Computed values

According to revTPSS, Zn4Ga2O7 [P63/mmc] has an electron band mass of 0.17 m₀.